Calculated properties

## CdZn3Mg2S2Se4 (space group P1), -1.5% (100) biaxial strain
hybrid DFT (HSE06) results
volume: 23.5 Å³ per atom

## InPd5Ge (space group P4/mmm)
optB88-vdW results
formation energy: -0.46 eV per atom

## GeSn3S7Se (space group P3m1), in the unit cell of HfSn3S7Se
rVV10 results
calculated smallest direct gap: 0.340 eV

## germanium monophosphide (space group R3m)
DFT (LDA) results
density of states within about 0.2 eV of the Fermi level: 0.094 states/eV per atom

## MoGeO2 (space group R-3m), -3% uniaxial strain along [11-20]
DFT (r2SCAN) results
remark: doubtful
energy relative to the unstrained cell: 6.782 meV/atom

## Pt6SnSb (space group Fm-3m)
DFT (PBEsol) results
bulk modulus: 223 GPa

## V5Hf (space group Cmmm)
PET-OMat-S (machine-learned potential) results
shear modulus (Hill average): 24.77 GPa
Young's modulus (Hill average): 70.21 GPa
Poisson's ratio (Hill average): 0.417
longitudinal speed of sound in a polycrystal: 4.665 km/s
transverse speed of sound in a polycrystal: 1.756 km/s
elastic Debye temperature: 241.0 K

## Hf3SiC (space group Cmcm)
HSE12s results
calculated band gap: 0.00 eV